Calculated properties

| Compound | Space group | Method | Smallest principal value of the phonon-limited resistivity tensor at 300 K [uOhm cm] | ρ_max/ρ_min over crystal directions | Electron-phonon resistivity at 77 K in the Ziman approximation [uOhm cm] | Temperature coefficient of resistivity (TCR) due to electron-phonon scattering at 300 K [% per K] | Electron momentum relaxation time at 300 K (Drude model) [fs] | PBEsol plasma energy [eV] |
|---|---|---|---|---|---|---|---|---|
| MoRe2B | Cmcm | GGA-PBEsol | 26.21 | 1.55 | 4.35 | 0.380 | 9.3 | 4.04 |